Computed values

According to r²SCAN molecular dynamics, the recoil ejection of Ga from the surface of GaN(10-10) surface without adsorbates (kick 25° from the outward normal at a random open azimuth to the Ga atom with 3 Ga-N bonds to the surface, 0.26 Å below the highest atom, 0.99 nm² cell at 0 K) (remark: not checked against measurements; from the kinematics of one elastic head-on hit from behind, so not a sputtering threshold) has a minimum He ion energy to give the threshold recoil of 50.6 eV, a minimum Ne ion energy to give the threshold recoil of 14.9 eV, a minimum Ar ion energy to give the threshold recoil of 11.2 eV, a minimum Kr ion energy to give the threshold recoil of 10.5 eV, a minimum Xe ion energy to give the threshold recoil of 11.5 eV and a minimum electron energy to give the threshold recoil of 263 keV.
At the r²SCAN molecular dynamics level, the recoil ejection of O from the surface of hydroxylated monoclinic-HfO2(-111) carrying 2.3 terminal and 2.3 bridging OH/nm² (momentum imparted along the outward normal to O lying 1.75 Å below the uppermost atom and held to the surface by 3 O-Hf bonds, 1.31 nm² surface cell at 0 K) (remark: not checked against measurements; from the kinematics of one elastic head-on hit from behind, so not a sputtering threshold) shows a minimum He ion energy to give the threshold recoil of 16.3 eV, a minimum Ne ion energy to give the threshold recoil of 10.6 eV, a minimum Ar ion energy to give the threshold recoil of 12.8 eV, a minimum Kr ion energy to give the threshold recoil of 19.4 eV, a minimum Xe ion energy to give the threshold recoil of 27.0 eV and a minimum electron energy to give the threshold recoil of 71.3 keV.
According to r²SCAN molecular dynamics, the recoil ejection of H from the surface of Si0.5Ge0.5(100)-(2×1), with one H on each dimer atom, then modified (added HCl: 0.8 per nm²) (kick along the outward normal to the H atom, which has 1 H-Ge bond to the surface and lies 0.41 Å below the highest atom, 1.22 nm² cell at 0 K) (remark: not checked against measurements; from the kinematics of one elastic head-on hit from behind, so not a sputtering threshold) has a minimum He ion energy to give the threshold recoil of 5.05 eV, a minimum Ne ion energy to give the threshold recoil of 17.9 eV, a minimum Ar ion energy to give the threshold recoil of 33.8 eV, a minimum Kr ion energy to give the threshold recoil of 69.1 eV, a minimum Xe ion energy to give the threshold recoil of 107 eV and a minimum electron energy to give the threshold recoil of 1.49 keV.
At the r²SCAN molecular dynamics level, the recoil ejection of Cl from the surface of initially adsorbate-free Mo(110) slab with Cl added at an areal density of 4.8 nm⁻² (momentum imparted along the outward normal to Cl lying 0.01 Å below the uppermost atom and held to the surface by 3 Cl-Mo bonds, 0.84 nm² surface cell at 0 K) (remark: this method missed its lab check on differences between elements' cohesive energies; the fragment may still share charge with the slab where its flight was stopped; from the kinematics of one elastic head-on hit from behind, so not a sputtering threshold) shows a minimum He ion energy to give the threshold recoil of 12.6 eV, a minimum Ne ion energy to give the threshold recoil of 4.98 eV, a minimum Ar ion energy to give the threshold recoil of 4.62 eV, a minimum Kr ion energy to give the threshold recoil of 5.51 eV, a minimum Xe ion energy to give the threshold recoil of 6.88 eV and a minimum electron energy to give the threshold recoil of 69.6 keV.